First-principles data

compound	system	functional	remark	result
SiO$_{2}$(101) (α-cristobalite, 4.9 NH$_{2}$/nm²)	band of the symmetric N-H stretch of weakly hydrogen-bonded NH2 bonded to Si (the lower in wavenumber of 2 such; one mode per cell) at the reacting site before the step N-H* + Hf(NEtMe)4 → N-Hf(NEtMe)3* + HNEtMe, 1.6 nm² cell	rev-vdW-DF2	one of several forms of this termination	mean length of the bonds involved in the stretch 1.028 Å
Si(100)-(2×1)-H phase with all dimers doubly occupied as H–Si–Si–H	band of the C-H stretch of CH bonded to two C and Hf (5 modes per cell) at the reacting site after the step Si-H* + HfCp(NMe2)3 → Si-Hf(C5H5)(NMe2)2* + HNMe2, 1.2 nm² cell	r2SCAN+rVV10	the product may have lower forms	mean length of the bonds involved in the stretch 1.081 Å; Cartesian force constant of the bonded pair projected onto the bond axis 33.6 eV/Å²